O-doped Σ5 (310)[001] symmetric tilt grain boundary in fcc Ir, at interstitial sites, 1.07 atoms nm⁻² of solute; r2SCAN; minimum O-Ir distance: 2.03 Å; oxygen solute charge by Bader partitioning: -0.91 e; increase in normal expansion over the pure, solute-free grain boundary: 0.05 Å